DFT results

initially clean Cu(111) with 4.6 O atoms added per nm², recoil ejection of CuO from the surface, kick along the outward normal to the group CuO as a whole with ligands that it shared with its neighbours, which has 9 Cu-Cu and 2 O-Cu bonds to the surface and whose Cu lies 1.10 Å below the highest atom, 0.66 nm² cell at 0 K, one trajectory after a recoil of 7.869 eV; r²SCAN molecular dynamics; magnetic moment within the CuO's atomic spheres (at 128.42 fs): 0.00 μB; magnetic moment within the CuO's atomic spheres (at 180.31 fs): 0.79 μB